Simulation summary

Formula; System; Functional; Remark; ΔE_B(Ga 2p3/2) relative to the substrate line [eV]
bare amorphous InGaZnO4 substrate; "surface Ga atom (bonded to 3 O, and to C of the adsorbate; 0.8 Å below the adsorbate-free surface's top heavy atom) beside the adsorbed product of the step AlMe2* → AlMe* + Me* (earlier: AlMe3 monomer dissociates at its bond to Me), at a coverage of 0.86/nm²"; PBEsol ΔSCF on r2SCAN+rVV10 geometries; "its lab check passed, but had no case like this; one small patch, and a learned potential made the glass; the product may have lower forms"; 0.15